DFT results

With PBEsol, we obtain for the Ag cluster of 5 atoms on β-Si3N4(10-10) carrying 4.5 NH2/nm² and 4.5 NH/nm² (not reacted with the substrate) (remark: the same calculation in r2SCAN+rVV10 missed its lab check) an E(heaped or upright) − E(flat-lying) of -0.10 eV.

Calculations on the Fe_6 cluster supported on bare rutile TiO2(110) (not reacted with the substrate) with HSE06+D3(BJ)//r²SCAN+rVV10 (remark: the same calculation in r2SCAN+rVV10 missed its lab check; the program warned about an electronic state; depends on the slab's thickness; the flat form isn't level) yield an E(heaped or upright) − E(flat-lying) of -0.02 eV.

With r²SCAN+rVV10, we obtain for Zn_2 cluster on low-cristobalite SiO2(101) with 4.9 single silanol groups per square nanometre (not reacted with the substrate) (remark: this method missed its lab check; the heaped form may be barely stable, or a saddle) an E(heaped or upright) − E(flat-lying) of 0.18 eV.